DFT results

AlAs, carbon-oxygen pair (C_As–O_As), charge 0, Cs symmetry, local vibrational mode: the 10th highest of 12 found about its light atoms, mostly of atoms other than the defect's C and O, in a phonon gap
functional: r²SCAN
remark: further local modes may be missing
fractional contribution of a nearby arsenic atom to the kinetic energy of the mode (lesser of 2 such contributions): 0.03

HfZrO4 in Pc, carbon-magnesium pair (C_O–Mg_Hf), polar orthorhombic phase, Hf and Zr in alternate (001) planes, charge -1, at a 3-fold site of O, C1 symmetry, local vibrational mode: the only one, mainly a stretch of O-C
functional: r²SCAN
proportion of the vibrational mode's kinetic energy localised on the carbon of the defect: 0.63
squared amplitude of the normalised mass-weighted eigenvector on one O atom at a distance of 1.41 Å from the defect C: 0.35

GaN, boron-scandium pair (B_Ga–Sc_Ga), charge 0, Cs symmetry, local vibrational mode: the 5th highest of 6, in a phonon gap
functional: r²SCAN
squared amplitude of the normalised mass-weighted eigenvector on one N atom at a distance of 1.75 Å from the defect B: 0.42
squared amplitude of the normalised mass-weighted eigenvector on one N atom at a distance of 1.61 Å from the defect B: 0.18
proportion of the vibrational mode's kinetic energy localised on the boron of the defect: 0.11
squared amplitude of the normalised mass-weighted eigenvector on one N atom at a distance of 1.64 Å from the defect B: 0.05
squared amplitude of the normalised mass-weighted eigenvector on one N atom at a distance of 1.65 Å from the defect B: 0.04

zinc-blende SiGe, boron-oxygen pair (B_Ge–O_i), an ordered alloy, charge -1, Cs symmetry, local vibrational mode: the highest of 11, shared by the defect's B and O
functional: r²SCAN
proportion of the vibrational mode's kinetic energy localised on the oxygen of the defect: 0.71
proportion of the vibrational mode's kinetic energy localised on the boron of the defect: 0.21
fractional contribution to the mode kinetic energy from a Si neighbour 1.59 Å away from the O of the defect: 0.09
angular deviation from ⟨111⟩ of the motion of the oxygen atom in the defect: 0 °

β-Ga2O3, magnesium-silicon pair (Mg_Ga–Si_Ga), charge 0, at a 6-fold site of Ga and a 4-fold site of Ga, C1 symmetry, local vibrational mode: the 2nd highest of 4, mainly a stretch of O-Si
functional: r²SCAN
squared amplitude of the normalised mass-weighted eigenvector on one O atom at a distance of 1.65 Å from the defect Si: 0.41
proportion of the vibrational mode's kinetic energy localised on the silicon of the defect: 0.36
squared amplitude of the normalised mass-weighted eigenvector on one O atom at a distance of 1.66 Å from the defect Si: 0.09

InP, carbon-silicon pair (C_P–Si_In), charge 0, C3v symmetry, local vibrational mode: the highest of 6 found about its light atoms, shared by the defect's Si and C
functional: r²SCAN
remark: further local modes may be missing
proportion of the vibrational mode's kinetic energy localised on the carbon of the defect: 0.80
proportion of the vibrational mode's kinetic energy localised on the silicon of the defect: 0.19
angular deviation from ⟨111⟩ of the motion of the carbon atom in the defect: 0 °

GaP, magnesium-oxygen pair (Mg_Ga–O_P), charge -2, Cs symmetry, local vibrational mode: the 3rd highest of 4, mostly of atoms other than the defect's O and Mg, in a phonon gap
functional: r²SCAN
remark: less sure, as it changed much with one k-point
fractional contribution to the mode kinetic energy from a P neighbour 2.63 Å away from the Mg of the defect: 0.31
modal KE fraction (nearby P, maximum of 3 values): 0.12
proportion of the vibrational mode's kinetic energy localised on the magnesium of the defect: 0.08
modal KE fraction (nearby P, 2nd highest value of 3): 0.07
fractional contribution of a nearby phosphorus atom to the kinetic energy of the mode (3rd highest of 3 such contributions): 0.07

4H-SiC in P63mc, magnesium-vacancy pair (Mg_Si–V_C), 4H polytype, charge 0, Cs symmetry, local vibrational mode: the 2nd highest of 3, mostly of atoms other than the defect's Mg, in a phonon gap
functional: r²SCAN
greater of the fractional contributions to the mode kinetic energy from the 2 C neighbours 2.08 Å away from the Mg of the defect: 0.14
mode KE fraction on one C at 2.08 Å from defect Mg (lower of 2 values): 0.13
fraction of the mode's kinetic energy on a nearby C atom (larger contribution of 2 such atoms): 0.10
fractional contribution of a nearby carbon atom to the kinetic energy of the mode (lesser of 2 such contributions): 0.09
fractional contribution to the mode kinetic energy from a C neighbour 2.10 Å away from the Mg of the defect: 0.07
proportion of the vibrational mode's kinetic energy localised on the magnesium of the defect: 0.04

zinc-blende BN, magnesium-hydrogen pair (Mg_B–H_i), charge 0, nearly C3v symmetry, local vibrational mode: the only one, mainly a stretch of N-H
functional: r²SCAN
proportion of the vibrational mode's kinetic energy localised on the hydrogen of the defect: 0.94
squared amplitude of the normalised mass-weighted eigenvector on one N atom at a distance of 0.99 Å from the defect H: 0.06
angular deviation from ⟨111⟩ of the motion of the hydrogen atom in the defect: 0 °

α-quartz GeO2 in P3121, Al on Ge's site next to P on Ge's site, charge 0, C1 symmetry, local vibrational mode: the 11th highest of 12, in a phonon gap
functional: r²SCAN
remark: may lie within the host's longitudinal optical band
squared amplitude of the normalised mass-weighted eigenvector on one O atom at a distance of 1.55 Å from the defect P: 0.04

cubic diamond (C), boron-magnesium pair (B_C–Mg_C), charge 0, Cs but nearly C3v symmetry, local vibrational mode: the 2nd highest of 2
functional: r²SCAN
proportion of the vibrational mode's kinetic energy localised on the boron of the defect: 0.29
greater of the fractional contributions to the mode kinetic energy from the 2 C neighbours 1.52 Å away from the B of the defect: 0.23
mode KE fraction on one C at 1.52 Å from defect B (lower of 2 values): 0.22
angular deviation from ⟨110⟩ of the motion of the boron atom in the defect: 0 °

zircon (ZrSiO4), nitrogen-phosphorus pair (N_O–P_Si), charge 0, Cs symmetry, local vibrational mode: the 2nd highest of 2, in a phonon gap
functional: r²SCAN
remark: may lie within the host's longitudinal optical band
proportion of the vibrational mode's kinetic energy localised on the phosphorus of the defect: 0.24
proportion of the vibrational mode's kinetic energy localised on the nitrogen of the defect: 0.23
proportion of the vibrational mode's kinetic energy carried by an O neighbour 1.57 Å away from the P of the defect (greater share of 2 such neighbours): 0.10
fraction of the mode's kinetic energy on an O atom 1.57 Å from the defect's P (smaller fraction of 2 such atoms): 0.10
squared amplitude of the normalised mass-weighted eigenvector on one O atom at a distance of 1.56 Å from the defect P: 0.08
angle between the c axis and the displacement of the defect P atom: 1 °

ZnSe, nitrogen-vacancy pair (N_Se–V_Se), charge +1, Cs symmetry, local vibrational mode: the 4th highest of 4, mostly of atoms other than the defect's N
functional: r²SCAN
remark: the structure may be metastable in r2SCAN
fractional contribution to the mode kinetic energy from a Zn neighbour 1.91 Å away from the N of the defect: 0.22
greater of the fractional contributions to the mode kinetic energy from the 2 Zn neighbours 1.97 Å away from the N of the defect: 0.17
mode KE fraction on one Zn at 1.97 Å from defect N (lower of 2 values): 0.17
fractional contribution to the mode kinetic energy from a Zn neighbour 1.99 Å away from the N of the defect: 0.14

monoclinic ZrO2, tantalum-hydrogen pair (Ta_Zr–H_i), charge -1, C1 symmetry, local vibrational mode: the 2nd highest of 3
functional: r²SCAN
proportion of the vibrational mode's kinetic energy localised on the hydrogen of the defect: 0.95
squared amplitude of the normalised mass-weighted eigenvector on one O atom at a distance of 2.15 Å from the defect H: 0.03

cubic BAs in F-43m, carbon-carbon pair (C_As–C_As), charge 0, Cs symmetry, local vibrational mode: the 8th highest of 12 found about its light atoms, in a phonon gap
functional: r²SCAN
remark: the structure may be metastable in r2SCAN; further local modes may be missing
fractional contribution to the mode kinetic energy from a B neighbour 1.81 Å away from the C of the defect: 0.02
angle of the eigenvector on the defect's C relative to ⟨100⟩, for the C with the shorter nearest C–B separation: 2 °

HfO2 in Pca21, vacancy-hydrogen pair (V_O–H_i), charge -3, at a 3-fold site of O, C1 symmetry, local vibrational mode: the highest of 3
functional: r²SCAN
remark: the structure may be metastable in r2SCAN
proportion of the vibrational mode's kinetic energy localised on the hydrogen of the defect: 0.99